First-principles data

pristine In0.5Ga0.5As (110) facet, surface Ga atom (bonded to 3 As, and to O of the adsorbate; 0.6 Å below the adsorbate-free surface's top heavy atom) beside intact adsorbed MoO2Cl2, areal coverage of 0.69 per square nanometer
functional: HSE06 ΔSCF on r2SCAN+rVV10 geometries
remark: its lab check passed, but had no case like this; the alloy is an ordered stand-in; its calibration, in a metal, may not carry over
Ga 2p3/2 binding energy (referenced to the vacuum level of the adsorbate-free surface, calibrated to one measured line): 1121.80 eV

pristine GaN (10-10) facet, surface Ga atom (bonded to 3 N, and to Cl of the adsorbate; level with the adsorbate-free surface's top heavy atom; one of 2 alike) beside intact adsorbed TiCl4, areal coverage of 1.01 per square nanometer
functional: PBEsol ΔSCF on r2SCAN+rVV10 geometries
remark: its lab check passed, but had no case like this; partly dissociated, with a bond stretched by over 18%; its calibration, in a metal, may not carry over
Ga 2p3/2 binding energy (referenced to the vacuum level of the adsorbate-free surface, calibrated to one measured line): 1121.78 eV

amorphous InGaZnO4 surface with OH at an areal density of 6.9 nm⁻², surface Ga atom (bonded to 4 O; 4.7 Å below the adsorbate-free surface's top heavy atom) beside the adsorbed product of the step O-H* + O-AlMeCl* → (O)2AlCl* + CH4 (earlier: AlMe2Cl monomer binds at O-H and loses Me as CH4), areal coverage of 0.86 per square nanometer
functional: PBEsol ΔSCF on r2SCAN+rVV10 geometries
remark: its lab check passed, but had no case like this; one small patch, and a learned potential made the glass; the surface is metastable, as it has a lower form; its calibration, in a metal, may not carry over; the product may have lower forms
Ga 2p3/2 binding energy (referenced to the vacuum level of the adsorbate-free surface, calibrated to one measured line): 1121.33 eV